With BEEF-vdW, we obtain for V_Te^{0} (site 1 of 4) in CdSeTeZn (P1, triclinic) (32-atom supercell, elemental reference states) (remark: doubtful: it includes the strain energy of another functional's geometry) a ΔE_f of 1.94 eV. Calculations on a neutral H interstitial in ZrPtSe2Te2 (P-3m1) (24-atom cell, from the pure elements) with PET-OMat-S (machine-learned potential) (remark: doubtful: it includes the strain energy of another functional's geometry) yield a ΔE_f of 0.71 eV. With HSE06, we obtain for the (010) surface of SrCuCo2F8 (Cmmm) (3.6 Å film) a net magnetization of 0.58 Bohr magnetons per atom. With r2SCAN, we obtain for Al2AsIn3Sb4(100) surface (I-4m2, tetragonal) (4.5 Å thick film) a calculated minimum direct band gap of 0.938 eV. With r2SCAN, we obtain for FeN2 (Pnnm) (remark: doubtful: it relaxed to a cell whose proportions differ from the given one's by over 8%) a formation energy from the elements of 0.15 eV/atom. With HSE06, we obtain for the (100) surface of Pt4Ni3Sn (I4/mmm) (3.9 Å film) (remark: doubtful) a work function of 4.78 eV. With EV93, we obtain for a (100) film of CaPd4In2 (about 8 Å thick (on the ordered crystal's own axes), with Pb for the outermost In) a calculated E_gap of 0.00 eV. With r²SCAN+D3(BJ)-ATM, we obtain for Bi_Ge in rhombohedral zinc orthogermanate (1 out of 6) a substitutional energy of 3.90 eV.